When p-type transport in Ba2 Ca2 O1 P2 (I4/mmm) is calculated with HSE06+SOC, the Seebeck coefficient at 300 K and a carrier concentration of 1e+21 cm⁻³ is 25 μV K⁻¹.
When Cr3 Fe1 (Cmmm) is calculated with r²SCAN+SOC, the orbital moment of Fe for a-axis magnetisation is 0.051 μB and the orbital moment per Fe atom (M ∥ c) is 0.056 μB.
When Ir-193 Moessbauer spectrometry of Ca4 Ir1 Rh1 (C2/c) is calculated with r2SCAN, the Ir quadrupole splitting is -1.01 mm/s, the principal component of the electric field gradient at the iridium site is -6.17 ×10²¹ V/m² and the EFG asymmetry (Ir) is 0.62.
We ran r²SCAN+SOC on Co1 Fr1 K2 O2 (I4/mmm) and found that its orbital moment per Co atom (M ∥ c) is 0.033 μB, its orbital moment per O atom (M ∥ c) is 0.000 μB and its orbital moment of O for a-axis magnetisation is 0.002 μB.
When Cl7 Nb3 Te1 (P-3m1) is calculated with r²SCAN+SOC (remark: The undoped crystal's own electrons and holes change the coefficient by 10 μV/K or more up to 10¹⁸ per cm³ at 600 K and up to 10²⁰ at 900 K, and the second set's often at heavier doping and lower temperature too. Those values, of which some even have their sign reversed, hang on the gap, and on giving electrons and holes the same relaxation time. r2SCAN usually makes a gap too narrow. HSE06 gives these bands a gap of 1.57 eV; The holes are so heavy that they may hop rather than move in bands, which the calculation assumes), the intrinsic S at 600 K is -140 μV K⁻¹.
We ran r²SCAN+U on Ca1 Mn5 O7 (P2_1/m) and found that its volume per atom is 11.2 Å³/atom.
We ran r2SCAN on V2CSe2 (P-3m1) (remark: The state that began with all its spins parallel has lost its moments, and lies 0.8 meV per spin above this order in r2SCAN+rVV10, which is far less than parallel spins do in the model. So its spins don't follow the model, and none of these values can be relied on) and found that its average spin moment per V atom including induced moments is 0.13 μB.
When orthorhombic LaAsTe(101) contacted by tetragonal tungsten monoboride (112) is calculated with r²SCAN+rVV10 with HSE06 band edges (remark: this method failed a lab check: a barrier's change between two metals on one substrate), the p-type Schottky barrier is 0.32 eV.
When Cu1 Mn1 Pd2 (P4/mmm) is calculated with r²SCAN+SOC, the orbital moment per Mn atom (M ∥ c) is 0.012 μB, the orbital moment of Mn for a-axis magnetisation is 0.011 μB and the orbital moment of Pd for a-axis magnetisation is 0.009 μB.
We ran r2SCAN on In2 Mg1 Sn1 (P4/mmm) and found that its E above hull is 88 meV per atom.
We ran r2SCAN on Cu1 Hf1 Pt1 Rh1 (Pmmm) and found that its principal component of the electric field gradient at the hafnium site is -5.28 ×10²¹ V/m², its EFG asymmetry (Hf) is 0.90, its magnitude of the Hf quadrupole coupling constant is 430 MHz and its max. NQR freq. (Hf) is 84.2 MHz.
We ran HSE06 on a Sc vacancy in Al1 La2 O6 Sc1 (P2_1/c) and found that its trap level Et − Ev (+2/+3) is 0.36 eV.